Formula; Space group; System; Theory; Calculated band gap [eV]
ordered Sn₀.₈Ge₀.₂Te; #79; sheared by +3.38% between the [100] and [001] axes; HISS; 0.51
In₃AlNSb₃; #38; sheared by +1.5% between the [010] and [001] axes; HSE06 hybrid DFT; 0.00